Calculated properties

PBEsol run on CTi2 (P-3m1) finished: energy of formation = -0.67 eV per atom